DFT results

InAl3Si2S2 (space group C2, no. 5) / hybrid DFT (HSE06) / calculated band gap 1.9 eV
Zn3BeS4 (space group Amm2, no. 38) / hybrid DFT (HSE06) / calculated band gap 3.9 eV
Nb2CrMn (space group Fm-3m) / r²SCAN+rVV10 / calculated band gap 0.0 eV
HgCd3S2Se2 (space group R3m, no. 160) / WC / calculated band gap 0.0 eV
VC2 (space group P6/mmm, no. 191), on the lattice of VB2 / hybrid DFT (HSE06) / calculated band gap 0.0 eV
SnLa2SrO6 (space group R3, no. 146), at 4 GPa / mTASK / calculated band gap 5.8 eV
rock-salt ScSe, +1.5% biaxial strain in the (110) plane, other dimensions held / DFT (LDA) / calculated band gap 0.0 eV
NbAlO4 (space group Pnc2, no. 30) / GW (G₀W₀@HSE06) / calculated band gap 5.4 eV
Ga2NP (space group P-4m2, no. 115) / hybrid DFT (HSE06) / calculated band gap 1.4 eV
TiZrC (space group P-62m, no. 189) / HSE12+SOC / calculated band gap 0.0 eV
Mg3ZnTe4 (space group P-43m) / HISS / calculated band gap 3.1 eV
cubic CdO2 (space group Pa-3, no. 205) / hybrid DFT (HSE06) / calculated band gap 3.1 eV
AuCs4IBrCl (space group P2/m, no. 10) / DD-r²SCANH / calculated band gap 5.3 eV
RuSrSi3 (space group I4mm, no. 107), on the lattice of SrRuGe3 / hybrid DFT (HSE06) / calculated band gap 0.0 eV
MgAs4 (space group P21/c, no. 14) / hybrid DFT (HSE06) / calculated band gap 0.7 eV
FeVO3 (space group R3c, no. 161) / DFT (PBEsol) (remark: doubtful) / calculated band gap 0.0 eV
Y2CN2O2 (space group P-3m1, no. 164), +6.75% shear strain between [11-20] and [1-100] / optB88-vdW / calculated band gap 3.9 eV
Ba2Ag (space group I4/mcm) / optB88-vdW / calculated band gap 0.0 eV
Mg2GeSiSb4 (space group I-4, no. 82) / evGW@r²SCAN / calculated band gap 1.3 eV
PdSbAs (space group Pmn21) / DFT (PBEsol) / calculated band gap 0.0 eV
InAgTe2 (space group I-42d, no. 122), +2.25% uniaxial strain along [110] / r²SCAN+rVV10 / calculated band gap 0.5 eV [lab value: unstrained InAgTe2 (chalcopyrite, I-42d): band gap = 0.96 eV]
Hg3Be3Se4Te2 (space group P3m1) / TM / calculated band gap 0.0 eV
Mo3Nb5 (space group P4/mmm, no. 123), at 4.5 GPa / hybrid DFT (HSE06) / calculated band gap 0.0 eV
VKOBr3Cl (space group P1, no. 1) / hybrid DFT (HSE06) / calculated band gap 2.0 eV